Relaxed structures from a DFT study of interstitial Cu at the P core of the Lomer edge dislocation in GaP (F-43m)

They can include metastable forms and reference structures, such as a clean host or a free molecule. Learned potentials proposed many of the starting structures, and made any amorphous part.

The defect in the dipole's cell (CuGa280P280, charge -1), relaxed in r2SCAN:
561
Lattice="19.1433 -19.3605 -1.9294 19.1434 19.3605 1.9258 0 0 15.4207" pbc="T T T"
Ga 19.181 -17.297 -0.002
P 17.387 -15.853 0.004
P 21.197 -15.918 0
Ga 19.66 -11.773 0
Ga 23.496 -11.808 -0.001
Ga 15.906 -11.683 -0.002
Ga 12.147 -11.518 -0.002
P 25.493 -10.46 -0.002
P 21.596 -10.39 -0.001
P 10.208 -10.262 -0.001
P 14.077 -10.269 -0.001
P 17.818 -10.345 -0.001
Ga 8.296 -6.42 0
Ga 12.12 -6.42 -0.001
Ga 15.871 -6.317 -0.001
Ga 19.592 -6.227 -0.001
Ga 23.455 -6.209 -0.002
Ga 27.383 -6.139 -0.002
Ga 31.321 -6.139 -0.002
P 10.208 -5.165 0
P 6.461 -5.028 0
P 13.955 -5.029 -0.001
P 17.655 -4.846 -0.001
P 21.466 -4.832 -0.001
P 25.353 -4.772 -0.002
P 33.349 -4.778 -0.002
P 29.351 -4.695 -0.002
Ga 9 -1.194 0
Ga 11.42 -1.195 0
Ga 29.933 -1.237 -0.003
Ga 5.336 -0.793 0
Ga 15.086 -0.794 -0.001
Ga 1.491 -0.712 0.001
Ga 18.939 -0.716 -0.001
Ga 22.823 -0.664 -0.001
Ga 26.811 -0.574 -0.003
Ga 35.898 -0.642 -0.002
Cu 32.263 -0.532 -0.001
P 18.79 -18.648 1.923
Ga 21.401 -14.554 1.927
Ga 17.593 -14.505 1.929
P 23.41 -13.203 1.927
P 19.55 -13.137 1.929
P 15.832 -13.006 1.925
Ga 10.208 -8.971 1.927
Ga 14.068 -8.976 1.926
Ga 17.822 -9.005 1.926
Ga 21.6 -9.001 1.926
Ga 25.485 -9.029 1.928
P 8.274 -7.71 1.927
P 12.142 -7.71 1.927
P 15.946 -7.632 1.927
P 19.688 -7.597 1.926
P 23.53 -7.616 1.926
P 27.414 -7.572 1.929
Ga 10.208 -3.885 1.927
Ga 6.579 -3.72 1.928
Ga 13.837 -3.721 1.927
Ga 17.461 -3.488 1.926
Ga 21.277 -3.455 1.925
Ga 25.207 -3.37 1.93
Ga 33.491 -3.361 1.914
Ga 29.375 -3.224 1.923
P 8.453 -2.432 1.927
P 11.964 -2.433 1.928
P 4.923 -2.131 1.927
P 15.493 -2.132 1.926
P 19.277 -2.068 1.926
P 23.128 -2.033 1.924
P 35.575 -2.029 1.915
P 27.123 -1.939 1.941
P 31.599 -1.909 1.909
Ga 7.864 1.83 1.928
Ga 12.553 1.83 1.927
Ga 3.894 2.013 1.929
Ga 16.525 2.011 1.927
Ga 20.382 2.059 1.926
Ga 24.164 2.12 1.92
Ga 34.567 2.12 1.899
Ga 30.999 2.528 1.908
Ga 27.68 2.597 1.943
P 10.21 2.983 1.928
P 5.997 3.329 1.928
P 14.422 3.328 1.927
P 18.368 3.439 1.927
P 22.183 3.495 1.927
P 32.942 3.743 1.922
P 25.737 3.785 1.935
P 29.365 4.105 1.925
Ga 8.271 7.415 1.928
Ga 12.147 7.415 1.927
Ga 16.063 7.553 1.927
Ga 19.899 7.588 1.927
Ga 23.647 7.689 1.927
Ga 27.413 7.845 1.925
P 10.208 8.88 1.927
P 14.067 8.901 1.927
P 17.963 8.97 1.927
P 21.736 9.023 1.926
P 25.482 9.094 1.926
Ga 23.687 13.047 1.926
Ga 19.964 13.137 1.927
Ga 16.106 13.152 1.927
P 18.092 14.53 1.927
P 21.903 14.516 1.926
P 33.349 -4.772 3.847
Ga 35.865 -0.671 3.845
Ga 31.924 -0.594 3.837
P 34.051 0.793 3.84
Ga 33.038 5.072 3.843
Ga 29.355 5.356 3.849
Ga 19.167 -17.306 3.852
P 17.366 -15.87 3.853
P 21.185 -15.923 3.853
Ga 19.659 -11.773 3.856
Ga 23.494 -11.809 3.855
Ga 15.905 -11.681 3.852
Ga 12.147 -11.516 3.854
P 25.492 -10.462 3.855
P 21.595 -10.39 3.855
P 10.209 -10.261 3.855
P 14.077 -10.267 3.855
P 17.818 -10.345 3.854
Ga 8.296 -6.419 3.855
Ga 12.119 -6.42 3.855
Ga 15.871 -6.316 3.854
Ga 19.591 -6.227 3.854
Ga 23.451 -6.213 3.854
Ga 27.381 -6.132 3.858
Ga 31.323 -6.126 3.854
P 10.208 -5.165 3.855
P 6.461 -5.028 3.855
P 13.955 -5.029 3.855
P 17.655 -4.845 3.854
P 21.466 -4.832 3.853
P 25.351 -4.778 3.853
P 29.345 -4.674 3.857
Ga 8.997 -1.193 3.855
Ga 11.418 -1.194 3.855
Ga 5.325 -0.793 3.855
Ga 15.087 -0.794 3.854
Ga 1.469 -0.715 3.854
Ga 18.942 -0.717 3.854
Ga 22.826 -0.671 3.852
Ga 26.764 -0.581 3.852
P 7.428 0.512 3.855
P 12.987 0.512 3.855
P 3.523 0.664 3.855
P 16.891 0.664 3.854
P 20.764 0.712 3.854
P 24.645 0.79 3.853
P 28.222 1.286 3.851
P 30.465 1.277 3.854
Ga 10.209 4.45 3.856
Ga 6.155 4.713 3.856
Ga 14.262 4.712 3.855
Ga 18.158 4.806 3.855
Ga 21.97 4.853 3.855
Ga 25.65 5.098 3.861
P 8.25 5.968 3.856
P 12.167 5.967 3.855
P 16.15 6.156 3.855
P 20.011 6.22 3.855
P 23.714 6.37 3.858
P 27.42 6.564 3.853
P 31.287 6.564 3.853
Ga 10.209 10.325 3.856
Ga 14.075 10.333 3.857
Ga 17.958 10.361 3.855
Ga 21.733 10.362 3.854
Ga 25.491 10.387 3.853
P 16.029 11.744 3.855
P 23.612 11.731 3.854
P 12.144 11.788 3.859
P 19.868 11.767 3.855
Ga 18.278 15.91 3.853
Ga 22.097 15.875 3.854
P 20.283 17.295 3.852
P 18.785 -18.65 5.782
Ga 21.396 -14.557 5.781
Ga 17.583 -14.514 5.781
P 23.406 -13.206 5.781
P 19.543 -13.143 5.781
P 15.833 -13.003 5.782
Ga 10.208 -8.971 5.783
Ga 14.068 -8.975 5.782
Ga 17.822 -9.005 5.782
Ga 21.6 -9.001 5.782
Ga 25.485 -9.03 5.783
P 8.274 -7.709 5.783
P 12.142 -7.71 5.782
P 15.946 -7.631 5.782
P 19.688 -7.597 5.782
P 23.53 -7.617 5.782
P 27.414 -7.572 5.783
Ga 10.207 -3.885 5.782
Ga 6.577 -3.719 5.783
Ga 13.838 -3.721 5.782
Ga 17.464 -3.488 5.781
Ga 21.286 -3.456 5.781
Ga 25.226 -3.377 5.779
Ga 33.474 -3.378 5.777
Ga 29.359 -3.235 5.777
P 8.452 -2.432 5.782
P 11.963 -2.433 5.783
P 4.918 -2.132 5.783
P 15.495 -2.132 5.782
P 19.283 -2.069 5.781
P 23.143 -2.036 5.78
P 35.555 -2.035 5.777
P 27.151 -1.932 5.78
P 31.55 -1.932 5.78
Ga 7.859 1.829 5.783
Ga 12.554 1.829 5.782
Ga 3.885 2.01 5.783
Ga 16.527 2.01 5.782
Ga 20.386 2.057 5.782
Ga 24.169 2.118 5.781
Ga 34.528 2.109 5.771
Ga 27.699 2.567 5.778
Ga 30.998 2.561 5.776
P 10.208 2.982 5.782
P 5.991 3.327 5.783
P 14.423 3.327 5.782
P 18.371 3.438 5.782
P 22.188 3.492 5.782
P 25.756 3.767 5.782
P 32.941 3.761 5.779
P 29.351 4.113 5.779
Ga 8.27 7.413 5.784
Ga 12.146 7.414 5.783
Ga 16.064 7.552 5.783
Ga 19.899 7.588 5.782
Ga 23.646 7.691 5.784
Ga 27.414 7.846 5.78
P 10.208 8.878 5.783
P 14.067 8.899 5.784
P 17.964 8.97 5.782
P 21.735 9.024 5.783
P 25.482 9.094 5.781
Ga 23.687 13.047 5.782
Ga 19.964 13.138 5.782
Ga 16.105 13.152 5.783
P 18.09 14.531 5.78
P 21.902 14.516 5.782
Ga 19.167 -17.306 7.711
P 17.366 -15.87 7.709
P 21.185 -15.923 7.709
Ga 19.659 -11.774 7.707
Ga 23.494 -11.81 7.708
Ga 15.905 -11.682 7.712
Ga 12.147 -11.516 7.71
P 25.491 -10.464 7.708
P 21.594 -10.392 7.707
P 10.209 -10.261 7.71
P 14.077 -10.267 7.709
P 17.818 -10.345 7.71
Ga 8.295 -6.419 7.71
Ga 12.119 -6.42 7.71
Ga 15.871 -6.316 7.71
Ga 19.592 -6.227 7.709
Ga 23.452 -6.212 7.708
Ga 27.381 -6.131 7.708
Ga 31.323 -6.131 7.708
P 10.207 -5.165 7.71
P 6.46 -5.028 7.71
P 13.955 -5.029 7.71
P 17.656 -4.845 7.709
P 21.468 -4.832 7.709
P 25.355 -4.775 7.708
P 33.346 -4.775 7.708
P 29.35 -4.663 7.709
Ga 8.996 -1.193 7.71
Ga 11.418 -1.193 7.71
Ga 5.323 -0.794 7.711
Ga 15.089 -0.794 7.709
Ga 1.465 -0.717 7.711
Ga 18.945 -0.718 7.709
Ga 22.832 -0.674 7.709
Ga 35.864 -0.675 7.708
Ga 26.784 -0.584 7.709
Ga 31.917 -0.588 7.708
P 7.426 0.511 7.71
P 12.988 0.512 7.71
P 3.519 0.663 7.711
P 16.893 0.663 7.709
P 20.768 0.71 7.709
P 24.654 0.784 7.709
P 34.043 0.784 7.707
P 28.228 1.289 7.708
P 30.47 1.286 7.709
Ga 10.208 4.448 7.71
Ga 6.152 4.711 7.71
Ga 14.262 4.711 7.71
Ga 18.16 4.805 7.709
Ga 21.972 4.852 7.709
Ga 25.659 5.088 7.708
Ga 33.04 5.08 7.708
Ga 29.351 5.356 7.708
P 8.248 5.966 7.71
P 12.167 5.966 7.71
P 16.151 6.155 7.71
P 20.012 6.22 7.709
P 23.721 6.363 7.709
P 27.419 6.566 7.708
P 31.283 6.564 7.708
Ga 10.209 10.325 7.71
Ga 14.074 10.333 7.711
Ga 17.958 10.36 7.71
Ga 21.731 10.365 7.709
Ga 25.491 10.388 7.709
P 16.028 11.744 7.71
P 23.612 11.731 7.709
P 12.143 11.792 7.71
P 19.866 11.769 7.71
Ga 18.268 15.907 7.708
Ga 22.091 15.875 7.709
P 20.273 17.294 7.708
P 18.79 -18.648 9.64
Ga 21.401 -14.555 9.635
Ga 17.593 -14.506 9.634
P 23.409 -13.205 9.635
P 19.55 -13.137 9.633
P 15.832 -13.006 9.639
Ga 10.208 -8.971 9.638
Ga 14.068 -8.976 9.638
Ga 17.822 -9.005 9.637
Ga 21.599 -9.002 9.635
Ga 25.485 -9.031 9.634
P 8.274 -7.71 9.638
P 12.142 -7.71 9.637
P 15.946 -7.632 9.637
P 19.688 -7.597 9.636
P 23.529 -7.618 9.635
P 27.414 -7.572 9.634
Ga 10.207 -3.885 9.638
Ga 6.577 -3.719 9.638
Ga 13.838 -3.72 9.637
Ga 17.464 -3.487 9.637
Ga 21.286 -3.456 9.637
Ga 25.226 -3.377 9.638
Ga 33.474 -3.378 9.64
Ga 29.359 -3.236 9.64
P 8.451 -2.432 9.637
P 11.963 -2.432 9.638
P 4.918 -2.132 9.639
P 15.495 -2.132 9.637
P 19.283 -2.068 9.637
P 23.143 -2.036 9.637
P 35.555 -2.035 9.638
P 27.151 -1.932 9.637
P 31.55 -1.932 9.636
Ga 7.859 1.829 9.638
Ga 12.554 1.829 9.637
Ga 3.885 2.01 9.639
Ga 16.527 2.01 9.637
Ga 20.386 2.056 9.636
Ga 24.169 2.118 9.636
Ga 34.528 2.109 9.644
Ga 27.699 2.567 9.639
Ga 30.998 2.561 9.641
P 10.208 2.981 9.637
P 5.991 3.327 9.638
P 14.423 3.327 9.637
P 18.371 3.438 9.637
P 22.188 3.492 9.636
P 25.756 3.767 9.635
P 32.942 3.761 9.637
P 29.351 4.113 9.637
Ga 8.27 7.413 9.637
Ga 12.147 7.413 9.637
Ga 16.064 7.552 9.637
Ga 19.9 7.587 9.636
Ga 23.646 7.691 9.633
Ga 27.414 7.846 9.637
P 10.208 8.878 9.637
P 14.067 8.899 9.637
P 17.964 8.969 9.637
P 21.735 9.024 9.635
P 25.482 9.094 9.636
Ga 23.686 13.048 9.636
Ga 16.106 13.15 9.637
Ga 19.962 13.139 9.637
P 18.088 14.532 9.637
P 21.9 14.517 9.637
Ga 19.181 -17.298 11.565
P 17.387 -15.853 11.559
P 21.196 -15.918 11.563
Ga 19.66 -11.773 11.563
Ga 23.495 -11.809 11.563
Ga 15.906 -11.683 11.566
Ga 12.147 -11.518 11.567
P 25.492 -10.462 11.562
P 21.596 -10.39 11.563
P 10.208 -10.262 11.565
P 14.077 -10.269 11.565
P 17.818 -10.345 11.565
Ga 8.296 -6.42 11.565
Ga 12.119 -6.42 11.565
Ga 15.871 -6.316 11.565
Ga 19.592 -6.227 11.564
Ga 23.45 -6.214 11.562
Ga 27.381 -6.132 11.559
Ga 31.323 -6.126 11.562
P 10.208 -5.165 11.565
P 6.461 -5.028 11.565
P 13.955 -5.029 11.565
P 17.655 -4.845 11.564
P 21.466 -4.832 11.565
P 25.351 -4.779 11.563
P 33.349 -4.772 11.57
P 29.345 -4.674 11.561
Ga 8.997 -1.193 11.565
Ga 11.418 -1.194 11.565
Ga 5.325 -0.793 11.566
Ga 15.087 -0.794 11.565
Ga 1.469 -0.715 11.568
Ga 18.942 -0.717 11.564
Ga 22.826 -0.671 11.565
Ga 35.865 -0.671 11.57
Ga 26.764 -0.581 11.564
Ga 31.925 -0.593 11.578
P 7.428 0.512 11.566
P 12.987 0.512 11.565
P 3.523 0.664 11.567
P 16.891 0.663 11.564
P 20.764 0.712 11.564
P 24.644 0.79 11.564
P 34.051 0.793 11.574
P 28.222 1.286 11.566
P 30.465 1.277 11.563
Ga 10.209 4.449 11.565
Ga 6.155 4.712 11.565
Ga 14.262 4.711 11.565
Ga 18.159 4.805 11.564
Ga 21.97 4.852 11.564
Ga 25.65 5.098 11.556
Ga 33.038 5.072 11.573
Ga 29.355 5.356 11.568
P 8.25 5.967 11.565
P 12.167 5.966 11.565
P 16.15 6.155 11.564
P 20.011 6.22 11.564
P 23.714 6.37 11.559
P 27.42 6.564 11.564
P 31.287 6.564 11.563
Ga 10.209 10.325 11.565
Ga 14.074 10.333 11.564
Ga 17.958 10.36 11.564
Ga 21.733 10.362 11.563
Ga 25.49 10.387 11.564
P 16.028 11.744 11.565
P 23.612 11.731 11.564
P 12.143 11.792 11.565
P 19.867 11.768 11.564
Ga 18.268 15.907 11.567
Ga 22.091 15.875 11.565
P 20.273 17.294 11.565
P 18.825 -18.642 13.492
Ga 21.403 -14.553 13.492
Ga 17.595 -14.505 13.492
P 23.412 -13.203 13.491
P 19.552 -13.136 13.492
P 15.832 -13.008 13.492
Ga 10.208 -8.971 13.493
Ga 14.068 -8.976 13.492
Ga 17.823 -9.005 13.492
Ga 21.6 -9.001 13.491
Ga 25.485 -9.029 13.49
P 8.274 -7.71 13.493
P 12.142 -7.71 13.492
P 15.946 -7.632 13.492
P 19.688 -7.597 13.492
P 23.53 -7.616 13.492
P 27.414 -7.572 13.487
Ga 10.208 -3.886 13.493
Ga 6.579 -3.72 13.493
Ga 13.837 -3.721 13.492
Ga 17.461 -3.488 13.492
Ga 21.277 -3.455 13.493
Ga 25.206 -3.37 13.486
Ga 33.491 -3.361 13.502
Ga 29.375 -3.223 13.495
P 8.453 -2.432 13.493
P 11.964 -2.433 13.492
P 4.923 -2.131 13.494
P 15.493 -2.132 13.492
P 19.276 -2.068 13.492
P 23.127 -2.033 13.494
P 35.576 -2.029 13.501
P 27.122 -1.939 13.475
P 31.6 -1.908 13.507
Ga 7.864 1.83 13.492
Ga 12.554 1.829 13.492
Ga 3.894 2.012 13.493
Ga 16.525 2.011 13.492
Ga 20.382 2.059 13.492
Ga 24.164 2.12 13.498
Ga 34.566 2.12 13.516
Ga 30.999 2.528 13.509
Ga 27.68 2.597 13.474
P 10.21 2.983 13.492
P 5.997 3.329 13.493
P 14.422 3.327 13.492
P 18.368 3.439 13.492
P 22.183 3.494 13.491
P 32.942 3.743 13.494
P 25.737 3.784 13.482
P 29.365 4.105 13.491
Ga 8.271 7.413 13.492
Ga 12.147 7.414 13.492
Ga 16.064 7.552 13.492
Ga 19.899 7.587 13.492
Ga 23.647 7.689 13.491
Ga 27.413 7.845 13.492
P 10.208 8.878 13.492
P 14.067 8.899 13.491
P 17.964 8.969 13.492
P 21.736 9.023 13.491
P 25.482 9.094 13.491
Ga 23.687 13.047 13.491
Ga 19.964 13.137 13.492
Ga 16.105 13.152 13.492
P 18.091 14.531 13.494
P 21.902 14.516 13.492
P 7.434 0.513 15.421
P 12.987 0.513 15.42
P 3.538 0.666 15.421
P 16.889 0.664 15.42
P 20.759 0.713 15.419
P 24.644 0.79 15.419
P 34.107 0.813 15.418
P 30.45 1.228 15.419
P 28.181 1.365 15.419
Ga 10.209 4.45 15.42
Ga 6.156 4.713 15.421
Ga 14.262 4.712 15.42
Ga 18.158 4.806 15.42
Ga 21.969 4.853 15.419
Ga 25.654 5.093 15.419
Ga 33.038 5.068 15.418
Ga 29.352 5.351 15.419
P 8.251 5.968 15.421
P 12.167 5.968 15.42
P 16.149 6.156 15.42
P 20.01 6.221 15.42
P 23.716 6.367 15.419
P 27.421 6.563 15.419
P 31.285 6.559 15.418
Ga 10.209 10.325 15.419
Ga 14.074 10.333 15.418
Ga 17.958 10.361 15.42
Ga 21.733 10.362 15.419
Ga 25.49 10.387 15.419
P 16.029 11.744 15.42
P 23.612 11.731 15.419
P 12.144 11.789 15.417
P 19.868 11.767 15.419
Ga 18.278 15.91 15.421
Ga 22.097 15.875 15.419
P 20.283 17.295 15.422
